Simulation summary

When zirconium tantalum vanadium silicide (ZrTaVSi6) [P2, monoclinic] is calculated with LDA+SOC (remark: doubtful: it includes the strain energy of another functional's geometry), the energy relative to the composition-weighted average of ZrTa2Si6 and ZrV2Si6 in their C222 forms is 8.333 meV atom⁻¹.